Simulation summary

We ran DFT (r2SCAN) on interstitial B diffusion in hexagonal Ti2AlN (space group P6_3/mmc, #194) (remark: not checked against measurements) and found that its migration barrier for diffusion within the (001) plane (without zero-point energy) is 1.15 eV and its migration barrier for diffusion within the (001) plane (with zero-point energy) is 1.14 eV.